## Cs2Cu2GeS4 [C222]
rev-vdW-DF2 results
density: 4.17 g/cm3
formation energy with respect to competing phases: 47 meV/atom

## tetragonal NaCa₃Cd₄ [P4/mmm]
phonons alone in PBEsol, at 300 K results
electronic mean free path ℓ at room temperature: 5.9 nm